DFT results

[r²SCAN on HSE06 geometries] monoclinic ZrO2 (No. 14), Si-Cl pair (SiZr–ClO), charge 0, spin 1/2, on the O site with 3 Zr at a mean 2.09 Å, about C1 symmetry, nucleus: Zr with 6 O at 2.11 to 2.30 Å and 1 Cl at 2.54 Å, with the most spin (remark: hardly checked against measurements for such a metal; this charge is never the stable one; much of the isotropic part may be the PAW potential's error; the isotropic part is numerically unsure by about 3 MHz; the orbital term is left out, and may be large; the isotropic part lacks core polarization; in a test radical the isotropic part was over 25% off the all-electron value): ⁹¹Zr isotropic hyperfine coupling constant = 42.9 MHz